Calculated properties

* amorphous SiO2 film surface with an areal OH density of 4.1/nm², reaction O-H* + SiH(NMe2)3 → O-SiH(NMe2)2* + HNMe2 (SiH(NMe2)3 = tris(dimethylamino)silane), in-plane cell area 1.45 nm²: r²SCAN+rVV10 (remark: one patch of a glass that a learned potential made; the slab has a lower form) interatomic distance across the newly formed Si–O bond in the relaxed product 1.69 Å, interatomic distance across the newly formed H–O bond in the relaxed product 0.97 Å